Simulation summary

r2SCAN+rVV10 gives orthorhombic strontium tin selenide (Sr₂SnSe₄) in Ama2, #40 an E_form of -1.54 eV/atom. r2SCAN+rVV10 predicts that rhombohedral calcium cadmium selenide (CaCdSe₂) in R-3m, #166 has an E_form of -1.48 eV/atom.